{"compound": "the reaction PtF6* → PtF5* + F* on Si-terminated PtSi(011) (axes b < a < c) precovered with 5.7 Cl per nm²", "system": "1.58 nm² cell", "method": "rev-vdW-DF2", "remark": "this method missed its lab check on clean surfaces' barriers; the surface itself rearranges; the layer rearranges into a higher form than its reference, and a lower one may exist; any barrier to entering the layer is left out; no saddle, as the path falls straight to the products; further bonds break past the saddle", "peak energy of the proposed reaction pathway with respect to the gaseous reactant [eV]": -4.21}
{"compound": "gas-phase reaction Ru(C2H5)Cp(CO)2 + Si(O)(OSiH3)2 → Ru(OSi(OSiH3)2(CH2CH3))Cp(CO)2", "system": "second reactant: a molecular model of a silanone, which is an Si=O; surface modeled: silica", "method": "transition-state theory with Eckart tunneling on PW6B95-D3(BJ)//ωB97X-D3(BJ)", "remark": "not checked against measurements; overstated, as the saddle lies below the reactants", "decadic logarithm of the reaction rate constant in cm³ per molecule per second at 100 °C in the high-pressure limit": -16.5, "decadic logarithm of the reaction rate constant in cm³ per molecule per second at 200 °C in the high-pressure limit": -16.5, "decadic logarithm of the reaction rate constant in cm³ per molecule per second at 300 °C in the high-pressure limit": -16.5, "decadic logarithm of the reaction rate constant in cm³ per molecule per second at 400 °C in the high-pressure limit": -16.4}
{"compound": "(CH3)3CNH2 adsorbed on Ru(0001) precovered with 7.9 CO per nm²", "system": "1.02 nm² cell", "method": "rev-vdW-DF2", "remark": "this method missed its lab check on clean surfaces", "E_ad (negative = bound) [eV]": -2.01, "shift in adsorption energy vs. the clean surface (positive if weaker) [eV]": -0.57}
{"compound": "gaseous Ga(NEtMe)3", "system": "name: tris(ethylmethylamido)gallium", "method": "binary-encounter-Bethe (BEB) theory on G0W0 levels//ωB97X-D3(BJ)", "remark": "not checked against measurements", "peak position of the electron-impact ionization cross section [eV]": 74}
{"compound": "HfO₂ + 6.25 at.% Mg (cation basis), orthorhombic Pbca, antipolar, with 3.12% of O sites empty to balance the dopant charge", "system": "clamped to the polar phase's (111) plane at +2% biaxial strain, in its own lowest orientation, one quasi-random Hf30Mg2O62 cell", "method": "HSE06 on r2SCAN+rVV10 geometries", "remark": "not checked against measurements", "film energy relative to the polar orthorhombic phase (Pca2_1) film [meV per formula unit]": 4.3}
{"compound": "polar Pca2_1 ZrO₂(111) slab between the (0001) faces of two ruthenium electrodes shorted together", "system": "6 cation planes thick, hcp Ru strained to fit the film, abrupt single-domain model, polarization counted from cubic fluorite, with 1 O removed for each outermost cation at its top interface, polarized away from the top interface", "method": "LDA on r2SCAN+rVV10 geometries", "remark": "not checked against measurements", "out-of-plane E-field in the film (negative if depolarizing) [MV/cm]": 2.4}
{"compound": "wurtzite AlN", "space_group": "P63mc", "system": "Sc on Al's site next to interstitial N, charge +1, spin 1, about Cs symmetry, nucleus: N with 1 N at 1.26 Å, 1 Al at 1.83 Å and 1 Sc at 2.14 Å, part of the defect and with the most spin", "method": "hybrid DFT (HSE06)", "nitrogen-14 hyperfine interaction tensor eigenvalue closest to zero [MHz]": -13.1, "¹⁴N HFC principal value A_ii (second largest in magnitude) [MHz]": 16.2, "¹⁴N hyperfine A-tensor eigenvalue with the largest absolute value [MHz]": 35.4, "core-polarization correction to the ¹⁴N Fermi-contact hyperfine coupling [MHz]": -25.0}
{"compound": "baddeleyite (ZrO₂)", "system": "La_Zr–C_O center, charge 0, spin 1/2, on the O site with 4 Zr at a mean 2.21 Å, about C1 symmetry, nucleus: Zr with 6 O at 2.02 to 2.39 Å and 1 C at 2.15 Å, 2.15 Å from the atom with the most spin", "method": "PBEsol on HSE06 geometries", "remark": "the isotropic part is numerically unsure by about 3 MHz; the isotropic part lacks core polarization", "⁹¹Zr Fermi contact term A_iso [MHz]": 9.28}
{"compound": "O vacancy with added NH near the interface of amorphous SiO₂ on β-Ga₂O₃(2̄01)", "system": "1.0 Å into the β-Ga2O3 from interface 1", "method": "hybrid DFT (HSE06)", "remark": "one site in one model; the passivant doesn't stay bonded at the defect; this method missed its lab check", "14N isotropic hyperfine interaction at the main spin-bearing atom, charge state +3 [MHz]": 29.2}
{"compound": "Re", "space_group": "P6₃/mmc", "system": "interstitial N diffusion, in the fastest direction, along [001], under 1 bar each of NH3 and H2, as if the solution stayed dilute and no compound formed", "method": "RPBE + harmonic transition-state theory on rescaled r2SCAN geometries and vibrations", "remark": "the same calculation in r2SCAN missed its lab check on diffusivities", "log10 permeability in atoms/(m·s) at 100 °C": -16.7, "log10 permeability in atoms/(m·s) at 400 °C": 1.7, "log10 permeability in atoms/(m·s) at 800 °C": 10.5}
{"compound": "clean Al(111)", "system": "ordered monolayer of the carboxylic acid C3H6O2 (R-COOH → RCOO* + ½ H2, R = ethyl), 3.63 molecules per nm², 1 per cell", "method": "r2SCAN+rVV10 on rev-vdW-DF2 geometries", "remark": "not checked against measurements", "work function of the bare surface [eV]": 4.17}
{"compound": "bare a-InGaZnO₄", "system": "etch step F2(g) → F (on 1 O) + F (on 2 Zn) (F2 breaking its F-F bond), 1.16 nm² cell", "method": "r2SCAN+rVV10", "remark": "a lower product lies off this path; one patch of a glass that a learned potential made", "outward dipole moment of the cell with the products adsorbed, relative to the unreacted surface [e Å]": -0.04}